RPBE predicts that the (112) facet of MgPt5As (P4/mmm) (slab: large) has a RPBE-calculated oxygen adsorption energy ΔE_O* of 0.911 eV.
RPBE gives the (11-20) surface of MnCoGe (P63mc) (slab: large) a RPBE-calculated oxygen adsorption energy ΔE_O* of -0.431 eV.
RPBE predicts that the (110) facet of Hf2Al (I4/mcm) (slab: large) has a RPBE-calculated oxygen adsorption energy ΔE_O* of -3.07 eV.
RPBE gives the (010) facet of MnNiSi2 (P21) (slab: large) a RPBE-calculated oxygen adsorption energy ΔE_O* of -0.70 eV.
RPBE predicts that the (110) facet of L21 Co2FeSn (slab: large) has a RPBE-calculated oxygen adsorption energy ΔE_O* of -0.078 eV.
RPBE predicts that the (010) facet of Fe6Ga2Al (C2/m) (slab: large) has a RPBE-calculated oxygen adsorption energy ΔE_O* of -0.029 eV.
RPBE predicts that the (10-11) facet of HfTi2 (P6/mmm) has a RPBE-calculated oxygen adsorption energy ΔE_O* of -3.088 eV.
RPBE gives the (10-10) facet of Ta4AlC3 (P63/mmc) a RPBE-calculated oxygen adsorption energy ΔE_O* of -1.839 eV.
RPBE predicts that the (112) facet of LaAu2Al2 (P4/nmm) has a RPBE-calculated oxygen adsorption energy ΔE_O* of -2.102 eV.
RPBE gives Ag8Zn2Ga (C2/m) a RPBE-calculated oxygen adsorption energy ΔE_O* of 0.65 eV.
RPBE gives the (131) facet of LaRhGe2 (Cmcm) a RPBE-calculated oxygen adsorption energy ΔE_O* of -1.04 eV, a RPBE-calculated nitrogen adsorption energy ΔE_N* of -0.45 eV and a difference in energy of adsorption (N minus O) at the GGA-RPBE level of 0.59 eV.
RPBE predicts that Ti3SnC (Cmcm) (remark: −2.90 eV on another face) has a RPBE-calculated oxygen adsorption energy ΔE_O* of -2.33 eV.